DFT results

Task: estimate the PBEsol+D3(BJ) result for Al substituting for Si in SiSSe [P3m1] (1 in 9) (remark: doubtful: the moment doesn't fit the electron count, so bands are partly filled on this k-mesh).
Answer: total spin moment per cell 0.751 Bohr magnetons and highest spin magnetic moment among all atomic sites 0.055 Bohr magnetons

Experimentally, SiO2 (amorphous) has an ionisation energy of 9.4 eV.
Q: What does r2SCAN+D3(BJ)-ATM give for a (001) slab of stishovite (silica) [#136] (thickness t = 4.0 Å)?
A: The VBM depth below vacuum is 7.26 eV.

Q: What does PBEsol give for a neutral vacancy on the carbon sublattice (4-fold site) in Ga4C [#166] (30-atom host supercell)?
A: The mean density of states in a window of roughly ±0.4 eV centred on EF is 0.268 states/eV per atom.

Task: estimate the rSCAN result for O substituting for N (next to 6 V) in TaV2N3 [P-6m2] (16.7% O).
Answer: mean density of states in a window of roughly ±0.4 eV centred on EF 0.252 states/eV per atom

Task: estimate the PBE result for a platinum dopant on a ruthenium site in RuNiSi4 [#123] (1 in every 4 substituted).
Answer: mean density of states in a window of roughly ±0.4 eV centred on EF 0.283 states/eV per atom

Q: What does BLYP give for the (001) surface of rock-salt MgS [Fm-3m] (15.5 Å film)?
A: The VBM depth below vacuum is 5.06 eV.

Q: What does r2SCAN+D3(BJ) give for a neutral Hf interstitial in Hf2Pt2S7Se [P1] (24-atom cell, from the pure elements)?
A: The energy of formation is -2.52 eV.

Task: estimate the LDA result for a (11-20) slab of ScTaC2 [#166] (thickness t = 4.8 Å).
Answer: vacuum work function 4.20 eV